DFT results

Task: estimate the r2SCAN+rVV10 result for a surface Zr atom (bonded to 6 O, and to Cl of the adsorbate; 1.4 Å below the adsorbate-free surface's top heavy atom) beside intact adsorbed SiMe3Cl on bare, unpassivated (-111) surface of the monoclinic polymorph of ZrO<sub>2</sub> (θ = 0.75 nm⁻²) (remark: at best metastable, as a reacted form is lower).
Answer: Zr-O bond length (min) 2.06 Å, length of the longest zirconium–oxygen bond 2.18 Å and length of the Zr-Cl bond to the adsorbed species 2.99 Å